When SrMg₁₄CoO₁₆ in Pmmm is calculated with r²SCAN+U, the VB1–VB2 splitting in the spin channel of the VBM is 0.00 eV.
We ran r²SCAN on KIO3 in R3c and found that its density ρ is 4.00 g/cc. Experiment gives KIO3 (monoclinic) a density of 3.93 g/cm³ (305 K).